Computed values

When interstitial O at the 104° (2 -3 5)/(-1 0 -1) asymmetric grain boundary in MnP-type NiSi (stability rank 19 (of 156 sites, from the most stable down) by ML interatomic potential, 0.79 solute atoms per nm² of area) is calculated with DFT-PBEsol (remark: not checked against measurements; may depend on the cell's size), the E<sub>seg</sub> (vs. most stable site in bulk NiSi, negative = bound) is -1.27 eV.